Computed values

When TaCl5 on the bare MgO(100) surface (coverage 0.71 per nm², intact) is calculated with r²SCAN+rVV10 (remark: a bond of the surface opens), the shortest bond from adsorbate Cl to surface Mg is 2.60 Å, the shortest bond from adsorbate Ta to surface O is 1.94 Å and the largest change in Ta-Cl bond length on adsorption is 0.119 Å.